Simulation summary

r2SCAN run on tetragonal IrCoTi2Li2Si2 (P-4m2, No. 115) finished: E(VB) − E(VB−1) = 0.07 eV
r2SCAN run on orthorhombic Au3Y2Si (Fmmm, No. 69) finished: Y 4d orbital occupancy per atom = 2.1, Y 4d-band center vs. E_F (occupied states) = -2.76 eV, Au 5d orbital occupancy per atom = 9.6, Au 5d-band center vs. E_F (occupied states) = -5.02 eV, Si 3p orbital occupancy per atom = 3.3, Si 3p-band center vs. E_F (occupied states) = -2.96 eV
r2SCAN+U run on monoclinic NiLaF5 (C2/c, No. 15) finished: average spin moment per Ni atom including induced moments = 2 Bohr magnetons
r2SCAN run on rhombohedral Zn2Ir7Y3 (R-3m, No. 166) finished: Drude plasma energy ħΩ_p = 2.33 eV, root mean square (RMS) electron velocity on the Fermi surface = 2.37 ×10⁵ m/s, product of electrical resistivity ρ and carrier mean free path λ = 23.2 ×10⁻¹⁶ Ω m², ω_p,min = 1.87 eV, largest intraband plasma frequency = 2.52 eV, ρλ along the most favorable axis = 19.3 ×10⁻¹⁶ Ω m²
r2SCAN+rVV10 run on monoclinic CuSiF6·4H2O (P2_1/c, No. 14) finished: μ_0M_s = 0.069 T
r2SCAN run on CaY3Mg8 (P3m1) finished: real part of the dielectric function at 633 nm = -5.7, imaginary part of the dielectric constant at a wavelength of 633 nm = 7.2
r2SCAN run on hexagonal Ti4C2SbSe (P-6m2, No. 187) finished: Ti-3d N(E_F) per eV per Ti atom = 0.72, C-2p N(E_F) per eV per C atom = 0.052, Sb-5s N(E_F) per eV per Sb atom = 0.020, Sb-5p N(E_F) per eV per Sb atom = 0.46, Se-4p N(E_F) per eV per Se atom = 0.045
r2SCAN+rVV10 run on FrK2Ag3Bi2 (R-3m) finished: Ag-site V_zz = -16.6 ×10²¹ V/m², Ag-site field-gradient asymmetry parameter = 0.09, Bi-site V_zz = 21.2 ×10²¹ V/m², Bi-site field-gradient asymmetry parameter = 0.00, Bi NQCC (absolute value) = 216 MHz, highest nuclear quadrupole resonance frequency of bismuth = 36.0 MHz
r2SCAN run on orthorhombic SnAu14As (Amm2, No. 38) finished: NN Au–As separation = 2.89 Å, minimum Au–Au interatomic distance = 2.91 Å, NN Au–Sn separation = 2.92 Å
r2SCAN run on BaCdGa4O8 (Imm2) finished: NN Ga–O separation = 1.83 Å, NN Cd–O separation = 2.35 Å, NN Ba–O separation = 2.75 Å
r2SCAN+U run on rhombohedral CaNiC2O6 (R-3, No. 148) finished: μ_0M_s = 0.22 T
r2SCAN run on rhombohedral Sn6In12Ag (R-3, No. 148) finished: Ag-4d N(E_F) per eV per Ag atom = 0.045, In-5s N(E_F) per eV per In atom = 0.13, In-5p N(E_F) per eV per In atom = 0.27, Sn-5s N(E_F) per eV per Sn atom = 0.083, Sn-5p N(E_F) per eV per Sn atom = 0.40
r2SCAN run on tetragonal Ga4Cu3ScY2 (P-4m2, No. 115) finished: Y-4d N(E_F) per eV per Y atom = 0.64, Sc-3d N(E_F) per eV per Sc atom = 0.99, Cu-3d N(E_F) per eV per Cu atom = 0.13, Ga-4s N(E_F) per eV per Ga atom = 0.025, Ga-4p N(E_F) per eV per Ga atom = 0.45
r2SCAN with spin–orbit coupling run on trigonal Na2HfP2O8 (P-3, No. 147) finished: hole-band spin splitting = 0.00 meV, linear spin-splitting coefficient for holes = 0.00 eV Å, conduction-band spin splitting = 0.00 meV, conduction-band spin-splitting constant α = 0.00 eV Å
r2SCAN run on Nb2InC (R3m) finished: mean Bader basin volume V_Bader of Nb = 14.6 Å^3, mean Bader basin volume V_Bader of In = 22.7 Å^3, mean Bader basin volume V_Bader of C = 11.2 Å^3
r2SCAN run on rhombohedral Pb3Na6P4S16 (R3m, No. 160) finished: computed band-gap energy = 2.69 eV [expt.: Pb3Na6P4S16 (α, trigonal): band gap 2.7 eV (approximate)]